Calculated properties

r2SCAN gives a 2D sheet of ZrSn3S8 (+1.2% in-plane biaxial strain) a VBM depth below vacuum of 7.04 eV.

rSCAN predicts that a sheet of WS2 has a VBM depth below vacuum of 5.99 eV.

HSE06@PBE gives a 2D sheet of antimony telluride (Sb2Te3) (-1% in-plane biaxial strain) a VBM depth below vacuum of 5.06 eV.

HSE06@PBE gives a sheet of In2S3 a VBM depth below vacuum of 7.45 eV.

PBE0@PBE gives a 2D sheet of thallium iodide (TlI) (+6% in-plane biaxial strain) a VBM depth below vacuum of 6.52 eV.

RPBE+SOC gives a 2D sheet of hafnium disulfide (HfS2) a VBM depth below vacuum of 6.19 eV.

r2SCAN predicts that a sheet of HfSnS2Se2 (+1.5% uniaxial strain along a shortest lattice vector, other dimensions held) (remark: doubtful) has a VBM depth below vacuum of 6.36 eV.

r2SCAN gives a 2D sheet of HfSnSSe3 (+3% in-plane biaxial strain) (remark: doubtful) a VBM depth below vacuum of 6.45 eV.

PBEsol gives a 2D sheet of BiSb5Se2Te7 (remark: doubtful) a VBM depth below vacuum of 5.09 eV.

HSE06@PBE predicts that a 2D sheet of arsenic triselenide (As2Se3) (uniaxial strain of +1.6% parallel to the shortest primitive vector) has a VBM depth below vacuum of 5.68 eV.

LDA+U gives a 2D sheet of NiH2O2 a VBM depth below vacuum of 3.54 eV.

PBE gives a 2D sheet of lead(II) oxide (PbO) a VBM depth below vacuum of 4.50 eV.

HSE06 gives a 2D sheet of SnSSe (-1.2% in-plane biaxial strain) (remark: doubtful) a VBM depth below vacuum of 6.37 eV.

PBEsol gives a 2D sheet of BiSb3Se4Te2 a VBM depth below vacuum of 5.55 eV.

PBE+D3(BJ) predicts that a 2D sheet of cadmium bromide (CdBr2) has a VBM depth below vacuum of 7.20 eV.

PBE0@PBE gives a 2D sheet of Sn3PbS2Se2 (+1.5% in-plane biaxial strain) (remark: doubtful) a VBM depth below vacuum of 5.24 eV.